| formula | system | functional | remark | ¹⁷O quadrupole coupling constant (C_Q) [MHz] | quadrupolar asymmetry |
|---|---|---|---|---|---|
| non-crystalline InGaZnO₄ | O atom (bonded to 2 In, 1 Ga and 1 Zn; 3.39 Å from the defect) at interstitial H (charge -1; as a hydroxyl; nearest metals Zn at 2.5 Å, Ga at 2.6 Å, Ga at 2.6 Å, Zn at 2.7 Å and In at 3.0 Å) | r2SCAN meta-GGA | such values missed their lab check; a learned potential made the glass; it may ionize in a larger cell; metals trap two of the electrons, and in HSE06 such forms are almost never as stable as charge +1; includes a lasting rearrangement of the glass; the sign means little, as η is near 1 | -3.25 | 1 |
| amorphous In-Ga-Zn oxide (In:Ga:Zn = 1:3:6) | O atom (bonded to 1 In, 1 Ga and 2 Zn at 1.89 to 2.48 Å), defect-free, quenched sample 4 | r2SCAN meta-GGA | such values missed their lab check; a learned potential made the glass; the sign means little, as η is near 1 | -4.22 | 0.92 |